{"compound": "TaCrGaC", "space_group": "P6₃mc", "method": "r2SCAN", "imaginary part of the dielectric constant due to interband transitions at 0.5 eV": 55, "imaginary part of the dielectric constant due to interband transitions at 0.75 eV": 41, "imaginary part of the dielectric constant due to interband transitions at 1 eV": 40, "imaginary part of the dielectric constant due to interband transitions at 1.25 eV": 29, "imaginary part of the dielectric constant due to interband transitions at 1.5 eV": 26, "imaginary part of the dielectric constant due to interband transitions at 2 eV": 21}
{"compound": "MgIr₆Si₄", "space_group": "P6̄m2", "method": "r2SCAN", "imaginary part of the dielectric constant due to interband transitions at 3 eV": 12, "imaginary part of the dielectric constant due to interband transitions at 5 eV": 10}